With PBEsol, we obtain for Ga$_2$O$_3$ [R$\bar{3}$] (+1.2% [0001] uniaxial strain) a mean transverse strain of -0.195 %. Calculations on wurtzite LiCl (+0.8% [0001] uniaxial strain) with PBE yield a mean transverse strain of -0.236 %. Calculations on Ta$_3$Al$_3$C$_5$ [P6$_3$/mmc] (-0.5% [1$\bar{1}$00] uniaxial strain) with PBEsol yield a mean transverse strain of 0.149 %. Calculations on Ta$_3$Nb$_2$VN$_6$ [P$\bar{6}$] (+1% [0001] uniaxial strain) with PBE yield a mean transverse strain of -0.189 %. With PBEsol, we obtain for CdSnP$_2$ [R3m] (-0.75% [0001] uniaxial strain) a mean transverse strain of 0.175 %. Calculations on C11b MoSi$_2$ (-1.2% [001] uniaxial strain) with PBE yield a mean transverse strain of 0.215 %. Calculations on Sn$_2$SeTe [R$\bar{3}$m] (+3% [1$\bar{1}$00] uniaxial strain) with PBE yield a mean transverse strain of -0.892 %. Calculations on Cd$_5$SeTe$_4$ [I4/mmm] (+2% [110] uniaxial strain) with PBEsol yield a mean transverse strain of -0.486 %. With LDA, we obtain for Li$_2$NbBiO$_6$ [R3] (-1% [0001] uniaxial strain) a mean transverse strain of 0.104 %. Calculations on Mo2V2S5Se3 [P3m1] (+1.6% uniaxial strain along [1-100]) with PBE+D3(BJ) yield a mean transverse strain of -0.298 %. Calculations on In$_2$GaAlO$_6$ [P$\bar{6}$m2] (+1.6% [0001] uniaxial strain) with PBE yield a mean transverse strain of -0.455 %. Calculations on WMoS$_2$Se$_2$ [P$\bar{6}$m2] (+0.5% [1$\bar{1}$00] uniaxial strain) with PBE+D3(BJ) yield a mean transverse strain of -0.085 %. Calculations on CaLa$_2$FeO$_6$ [R$\bar{3}$] (+1% [0001] uniaxial strain) with PBEsol yield a mean transverse strain of -0.278 %. With PBE, we obtain for Ga$_3$Al$_2$Sb$_5$ [R3m] (+3% [11$\bar{2}$0] uniaxial strain) a mean transverse strain of -0.688 %. Calculations on Sc$_2$In$_2$AlN$_5$ [I4mm] (+2.4% [001] uniaxial strain) with PBE yield a mean transverse strain of -0.632 %. With PBE, we obtain for TiTaRu$_2$ [P4/mmm] (+1% [001] uniaxial strain) a mean transverse strain of -0.423 %. Calculations on In3GaAl2N6 [P3m1] (-3% uniaxial strain along [0001]) with PBEsol yield a mean transverse strain of 0.916 %. With PBE, we obtain for θ-TaN [P-6m2] (+1.2% uniaxial strain along [0001]) a mean transverse strain of -0.199 %. With PBE+D3(BJ), we obtain for Zr2Pt3S2Se8 [P-3m1] (+2.4% uniaxial strain along [11-20]) a mean transverse strain of -0.739 %. Calculations on CoZnTe$_2$ [R3m] (-3% [1$\bar{1}$00] uniaxial strain) with PBEsol yield a mean transverse strain of 1.063 %. With PBEsol, we obtain for BaTiNi2Sb2 [R3m] (-1% uniaxial strain along [0001]) a mean transverse strain of 0.268 %. Calculations on Hf$_4$Zr$_3$N$_7$ [R$\bar{3}$m] (+1% [0001] uniaxial strain) with PBEsol yield a mean transverse strain of -0.289 %. Calculations on wurtzite MgTe [P63mc] (+3% uniaxial strain along [1-100]) with PBEsol yield a mean transverse strain of -1.064 %. Calculations on Fe$_7$CoNi$_6$ [P4/mmm] (-2.4% [001] uniaxial strain) with PBEsol yield a mean transverse strain of 1.100 %.